Computed values

The etch step *IrF4 + *F → IrF5(g) (the Ir is an adatom, and takes F from the terrace) on Ir(111) with 1.0×10¹⁴ F/cm² on its terrace (1.02 nm² cell) was studied in r2SCAN+rVV10 (remark: other bonds change too), where its Ir-F distance at the transition state (a bond that the reaction forms) equals 2.53 Å, its Ir-F distance at the transition state (a bond that the reaction breaks) equals 1.98 Å and its lower bound on the transition state's imaginary frequency equals 179 cm-1.